Calculated properties

Calculations on the strontium calcium silicide SrCaSi4 (space group No. 119) with HSE06 (remark: doubtful: it includes the strain energy of another functional's geometry) yield a heat of formation of -0.33 eV atom⁻¹.

With HSE06, we obtain for intermetallic SmNi4Sn2 (space group No. 140) a density of electronic states g(E) within roughly 0.4 eV on either side of the Fermi level of 0.620 states/eV per atom, a spin polarization P close to the Fermi level of 32.24 % and a highest spin magnetic moment among all atomic sites of 5.792 μB.

Calculations on a He_i[0] center in intermetallic Mg4Zn3 (space group No. 191) (42-atom cell) with HISS yield a density of electronic states g(E) within roughly 0.4 eV on either side of the Fermi level of 0.258 states/eV per atom.

With HSE06, we obtain for intermetallic Y3Co2Al9 (space group No. 12) a density of electronic states g(E) within roughly 0.4 eV on either side of the Fermi level of 0.272 states/eV per atom.

With r2SCAN, we obtain for the (101) surface of Ru2Al3 (space group I4/mmm) (12.0 Å film) a γ_surf of 2.72 J m-2.

With HSE06, we obtain for the (1 0 0) surface of Al2PAs (space group No. 29) (13.6 Å film) a calculated smallest valence-to-conduction band gap at the same k-point of 2.057 eV.

Calculations on the (100) surface of BaZnOS (space group Pca21) (6.2 Å film) with r2SCAN yield an ionization potential of 4.22 eV.

With HSE12s+SOC, we obtain for the (1 0 0) surface of magnesium iridium silicide Mg2IrSi2 (space group No. 127) (6.2 Å film) a density of electronic states g(E) within roughly 0.2 eV on either side of the Fermi level of 0.385 states/eV per atom.

With HSE06, we obtain for a Va_N[0] center (site 3 of 4) in strontium magnesium tin nitride SrMg3SnN4 (space group No. 8) (27-atom cell, from the pure elements) (remark: doubtful: it includes the strain energy of another functional's geometry) a formation enthalpy of 3.31 eV.

With HSE06+D3, we obtain for an ultrathin sheet of InGa3Te2Se2 (space group No. 8) (1 layer) a calculated band gap E_g of 1.55 eV.

With HSE06, we obtain for a Va_Al[0] center (14-fold site) in intermetallic RhPt4Al5 (space group No. 83) (30-atom cell, from the pure elements) (remark: doubtful: it includes the strain energy of another functional's geometry) a formation enthalpy of 1.98 eV.

With vdW-DF3-opt2, we obtain for intermetallic PdAuCu4Al6 (space group No. 139) (remark: doubtful) a density of electronic states g(E) within roughly 0.4 eV on either side of the Fermi level of 0.239 states/eV per atom.

With MS-PBEl, we obtain for a Cd_Cu center (site 3 of 3) in Cu5Si2S7 (space group No. 1) (1 in 10) a density of electronic states g(E) within roughly 0.4 eV on either side of the Fermi level of 0.374 states/eV per atom.

With MACE-MPA-0 (machine-learned potential), we obtain for CrMoFe (space group Cmmm) a bulk modulus K of 216 GPa.

Calculations on intermetallic NiCu2Al (space group No. 119) with HSE06 yield a calculated band gap E_g of 0.00 eV.

Calculations on a neutral N interstitial in Fe6GaGe (space group P-6m2) (24-atom cell, from the pure elements) with HSE06 (remark: doubtful: it includes the strain energy of another functional's geometry) yield a formation enthalpy of 0.66 eV.

With LDA, we obtain for a sheet of In3SeF7 (space group P3m1) (2 layers) a cleavage energy of 0.11 J m-2.

Calculations on the titanium rhodium nickel boride Ti2Rh4Ni2B (space group No. 139) with HSE06 yield a density of electronic states g(E) within roughly 0.2 eV on either side of the Fermi level of 0.492 states/eV per atom.

With r2SCAN, we obtain for a Va_Nb[0] center in hafnium niobium nitride Hf5NbN6 (space group No. 187) (48-atom cell) an avg. 1NN radial relaxation around the defect (+ outward, − inward) of 0.089 Å and a maximum change in position of a host atom of 0.113 Å.

With PBEsol, we obtain for the niobium molybdenum ruthenium carbide NbMoRuC (space group No. 187) a bulk modulus K of 277 GPa.

Calculations on a Va_Rb[0] center in cesium rubidium cadmium phosphide CsRbCd2P2 (space group No. 164) (24-atom cell, from the pure elements) with PBEsol+D3 (remark: doubtful: it includes the strain energy of another functional's geometry) yield a formation enthalpy of 2.66 eV.

Calculations on a Cu_Fe center in calcium iridium iron germanide CaIrFeGe2 (space group No. 119) (1 in 5) with r2SCAN yield an a-axis lattice constant of 4.063 Å, a lattice parameter c of 10.65 Å, an average bond length at the dopant site (4 nearest neighbors) of 2.434 Å and a relative change in volume per atom of -0.002 %.

Calculations on the gadolinium thallium sulfide GdTlS2 (space group No. 166) with r2SCAN yield a highest spin magnetic moment among all atomic sites of 7.001 μB.

Calculations on intermetallic Ba2Pt3 (space group No. 15) with r²SCAN+SOC yield a density of electronic states g(E) within roughly 0.4 eV on either side of the Fermi level of 0.355 states/eV per atom.